AlSc₂N₃ (0 0 1) surface [Immm], 9.2-Å-thick slab
functional: DFT (PBE)
electron affinity: 2.38 eV

BP [P6̄m2], free-standing 2D crystal, 3 monolayers
functional: HSE06@PBE
electron affinity: 4.11 eV

zinc-blende AlAs (1 1 0) surface [F4̄3m], 6.1-Å-thick slab
functional: HSE06@PBE
electron affinity: 4.82 eV
lab value: AlAs (zincblende, F-43m): electron affinity 3.5 eV (298 K)

In2PSb [R3m], (11-20) surface, 8.8 Å film
functional: DFT (PBEsol)
electron affinity: 3.93 eV

cubic Li₃Sb (1 1 0) surface, 13.9-Å-thick slab
functional: optB88-vdW
electron affinity: 2.95 eV
lab value: Li3Sb (hexagonal, P63/mmc): electron affinity 2.9 eV (n-type photocathode)

Th₂CeO₆ (0 0 1) surface [Immm], 17.5-Å-thick slab
functional: r2SCAN+D4
electron affinity: 2.64 eV

WSSe [P3̄m1], free-standing 2D crystal, 2 monolayers
functional: r2SCAN+rVV10
remark: doubtful
electron affinity: 3.40 eV

WMoS₃Te [Pm], free-standing 2D crystal, 2 monolayers
functional: r2SCAN+rVV10
remark: doubtful
electron affinity: 5.35 eV

trirutile Li₂TiF₆ (0 0 1) surface, 13.6-Å-thick slab
functional: DFT (PBE)
electron affinity: 3.83 eV

Si₃C₂Ge (1 0 0) surface [Imm2], 6.5-Å-thick slab
functional: DFT-LDA
electron affinity: 4.85 eV

AlBNP [P3m1], (11-20) surface, 7.9 Å film
functional: HSE06@PBE
electron affinity: 3.13 eV

LiCa₄GaAs₄ (0 1 0) surface [Cm], 8.5-Å-thick slab
functional: DFT (PBE)
electron affinity: 3.35 eV